formula, symmetry, theory, result, experimental value
W₃MoSe₄S₄, "P-6m2, #187", r2SCAN+D4, density 7.76 g/cm3; energy relative to the most stable decomposition products 14 meV/atom, -
cubic NbC, -, PBE, density 7.72 g/cm3; energy relative to the most stable decomposition products 24 meV/atom; cohesive energy 7.97 eV/atom; DOS at the Fermi level 0.37 per eV per atom, "density = 7.79 g/cm³ (B1 (NaCl)), cohesive energy = 8.145 eV per atom (NaCl-type)"
K₂Sb₃, "Fmmm, #69", r2SCAN+rVV10, density 3.92 g/cm3; energy relative to the most stable decomposition products 18 meV/atom; cohesive energy 2.49 eV/atom; DOS at the Fermi level 0.05 per eV per atom, -
LiBi₂, "I4/mmm, #139", r2SCAN, density 8.86 g/cm3; energy relative to the most stable decomposition products 92 meV/atom; cohesive energy 2.24 eV/atom; DOS at the Fermi level 0.35 per eV per atom, -
Zn3In2Se6, R3, r2SCAN+rVV10, density 5.39 g/cm3; energy relative to the most stable decomposition products 19 meV/atom; cohesive energy 3.17 eV/atom, -
Rb₂CdIn₄As, "P4mm, #99", r2SCAN, density 5.47 g/cm3; energy relative to the most stable decomposition products 40 meV/atom; cohesive energy 2.19 eV/atom; DOS at the Fermi level 0.23 per eV per atom, -
SrCu₂Te₂, "Pnma, #62", r2SCAN, density 6.34 g/cm3; cohesive energy 3.62 eV/atom, -
Y₂Zn₃Si, "P6/mmm, #191", r2SCAN+rVV10, density 5.70 g/cm3; energy relative to the most stable decomposition products 22 meV/atom; cohesive energy 3.66 eV/atom; DOS at the Fermi level 0.52 per eV per atom, -
AuCu3-type ThSn₃, "Pm-3m, #221", r2SCAN, density 9.15 g/cm3; energy relative to the most stable decomposition products 19 meV/atom; cohesive energy 4.35 eV/atom; DOS at the Fermi level 0.69 per eV per atom, "density = 9.3 g/cm³ (L12, 298 K, X-ray powder diffraction)"
Pb6B10O21, P-1, r2SCAN, density 6.09 g/cm3; energy relative to the most stable decomposition products 1 meV/atom; cohesive energy 5.96 eV/atom, -
TiWC₂, "P6₃/mmc, #194", r2SCAN, density 10.50 g/cm3; cohesive energy 7.57 eV/atom; DOS at the Fermi level 0.087 per eV per atom, -
RbBiF4, P21, rev-vdW-DF2, density 4.86 g/cm3; energy relative to the most stable decomposition products 49 meV/atom, RbBiF4 (Fm-3m): density = 6.3 g/cm³
rhombohedral ZnIn2S4, R3m, r2SCAN, density 4.33 g/cm3; energy relative to the most stable decomposition products 69 meV/atom; cohesive energy 3.34 eV/atom, density = 4.42 g/cm³ ((III)a layered polytype)
TiCoAl5, P4/mmm, PBEsol, density 3.83 g/cm3; DOS at the Fermi level 0.37 per eV per atom, -
KNa(N₃)₂, "P4/mcc, #124", r2SCAN, density 2.12 g/cm3; energy relative to the most stable decomposition products 22 meV/atom; cohesive energy 3.97 eV/atom, -
SnTe, "R-3m, #166", r2SCAN, density 5.73 g/cm3; energy relative to the most stable decomposition products 7 meV/atom; cohesive energy 3.02 eV/atom, "SnTe (Fm-3m): cohesive energy = 568 kJ/mol (heats of formation); SnTe (β, cubic, Fm-3m): density = 6.445 g/cm³"